Simulation summary

HgCd₅S₆ in Pm, #6, neutral vacant sulfur site (site 4 of 6), 24-atom cell, chemical potentials of the pure elements by MACE-MPA-0 (machine-learned potential) => formation energy 2.04 eV
ordered AlP₀.₅As₀.₅ in P3m1, #156, neutral vacant arsenic site, biaxially strained by +1.2% in the (0001) plane, supercell of 36 atoms, pure-element chemical potentials by PBE => formation energy 4.03 eV
ScInAl2O6 in R3, neutral In vacancy, 40-atom cell, from the pure elements by PBE => formation energy 7.55 eV
ordered BiSbTe₂.₅Se₀.₅ in P1, #1, neutral vacant antimony site (site 2 of 2), 30-atom cell, chemical potentials of the pure elements by PBE => formation energy 1.66 eV
NbW2MoS8 in P3m1, neutral Mo-on-W antisite (site 1 of 2), 36-atom cell, from the pure elements by PBE (remark: doubtful: it includes the strain energy of another functional's geometry) => formation energy -0.15 eV
InGa2N3 in P63mc, neutral N vacancy (next to 3 Ga and 1 In), 36-atom cell, from the pure elements by SevenNet-0 (machine-learned potential) => formation energy 2.76 eV
dolomite-type BaB₂TiO₆ in R-3, #148, neutral vacant oxygen site, 30-atom cell, chemical potentials of the pure elements by PBEsol => formation energy 5.98 eV
Sb3GaSe4Te2, neutral Sb vacancy (site 2 of 3) in a sheet, 20-atom cell, from the pure elements by PBEsol => formation energy 1.35 eV
SnAlMo₂Ti₄ in R-3m, #166, neutral tin on the molybdenum site, 32-atom cell, chemical potentials of the pure elements by PET-OMat-S (machine-learned potential) => formation energy 0.27 eV
ordered Hg₀.₁₂₅Zn₀.₈₇₅S₀.₇₅Se₀.₂₅ in Cm, #8, neutral zinc on the sulfur site (site 5 of 6), 32-atom cell, chemical potentials of the pure elements by r²SCAN+SOC (remark: doubtful: it includes the strain energy of another functional's geometry) => formation energy 4.78 eV
LaB4C2 in Amm2, neutral La vacancy, 28-atom cell, from the pure elements by PBE+D3(BJ) (remark: doubtful: it includes the strain energy of another functional's geometry) => formation energy 2.14 eV
TaSi3C4 in P3m1, neutral Ta vacancy, 32-atom cell, from the pure elements by PBE => formation energy 3.42 eV
Heusler GaMnCo₂ in Fm-3m, #225, neutral cobalt on the gallium site, 32-atom cell, chemical potentials of the pure elements by PET-OMat-S (machine-learned potential) => formation energy 1.38 eV
zinc-blende InSb in F-43m, #216, neutral vacant indium site, supercell of 32 atoms, under indium-rich conditions by PBE => formation energy 2.39 eV
ordered GaSe₀.₂₅S₀.₇₅ in P3m1, #156, neutral vacant sulfur site (site 2 of 3), biaxially strained by -2.4% in the (0001) plane, supercell of 32 atoms, pure-element chemical potentials by PET-OMat-S+D3(BJ) (machine-learned potential) => formation energy 2.92 eV
chalcopyrite MgSiP₂, neutral vacant phosphorus site, 32-atom cell, chemical potentials of the pure elements by r2SCAN (remark: doubtful: it includes the strain energy of another functional's geometry) => formation energy 3.41 eV